In$_{5}$Bi$_{2}$Te (110) (space group Cm), terminated by half a plane of InBi, with In beneath and, on the other side, terminated by half a plane of InBi, with InTe beneath by r²SCAN+rVV10 => γ$_{avg}$ 0.53 J m-2, average of the principal surface stresses (mean of both faces, tension positive) 0.5 N/m
BaMg2Bi2 (space group P-3m1), interstitial Bi by r²SCAN+rVV10 with HSE06 band edges (remark: further charges may be stable) => ZPL energy for hole capture by the 0 charge state 0.74 eV, lattice relaxation energy for hole capture by the 0 charge state 0.23 eV, average vibrational quantum for hole capture by a center of charge 0 17 meV, lower bound on the Huang–Rhys factor S for hole capture in charge state 0 13.5, classical activation energy for non-radiative capture of a hole by the defect with charge 0 0.29 eV, emission peak energy for radiative hole capture in charge state 0 0.51 eV
koutekite (Cu$_{5}$As$_{2}$), (110) face, Cu-terminated, with As beneath by DFT (r2SCAN) => direction-averaged surface stress (tensile positive) 2.9 N/m
GaN (gallium(III) nitride), tin incorporated on the gallium sublattice paired with tin incorporated on the gallium sublattice by hybrid DFT (HSE06) => total magnetization for charge state q = +2 0 μ_B, total magnetization for charge state q = +1 1 μ_B
BaZnP$_{2}$O$_{7}$ (barium zinc pyrophosphate) (space group P$\bar{1}$), neutral phosphorus vacancy defect, Wyckoff position 2i (0.29, 0.69, 0.9), P-rich limit by DFT (r2SCAN) => formation energy 11.44 eV
diamond cubic Si (space group Fd-3m), interstitial Ta by r²SCAN with HSE06 band edges => full width at half maximum of the emission band at room temperature for hole capture at charge 0 0.20 eV
cubic Sr2Si (space group Fm-3m), (110) surface, ending in half a plane of Sr2Si over Sr2Si, from the bulk band edges by DFT (r2SCAN) => E$_{vac}$ − E$_{VBM}$ 3.00 eV
ordered Ba$_{0.5}$Sr$_{0.5}$Mg (100) (space group Fm$\bar{3}$m), terminated by 2 Mg, with BaSr beneath by DFT (r2SCAN) => vacuum work function 3.35 eV
half-Heusler YNiSb, antimony vacancy defect by r²SCAN with HSE06 band edges => (0/+) defect level above the top of the valence band 0.20 eV, (0/+) defect level below the bottom of the conduction band 0.24 eV
ordered RuSe$_{0.5}$S$_{1.5}$ (100) (space group P2$_{1}$), SeS-terminated, with 2 Ru beneath, from the bulk band edges by hybrid DFT (HSE06) => electron affinity 4.27 eV
MgAgAs-type ScAuSn, indium incorporated on the tin sublattice, at the defect's most favorable μ limit by r²SCAN with HSE06 band edges (remark: Its formation energy is below zero at every Fermi level, so either the crystal takes up this defect in bulk, or a competing phase that would limit it isn't listed) => formation energy E$_{f}$ of the defect with charge 0 for a Fermi level at the top of the valence band -0.12 eV, formation energy E$_{f}$ of the defect with charge -1 for a Fermi level at the top of the valence band -0.09 eV
Fe$_{7}$Zn (001) (space group I4/mmm), terminated by 2 Fe, with 2 Fe and 2 Fe beneath and, on the other side, FeZn-terminated, with 2 Fe beneath by DFT (r2SCAN) => γ$_{avg}$ 2.01 J m-2, average of the principal surface stresses (mean of both faces, tension positive) 2.1 N/m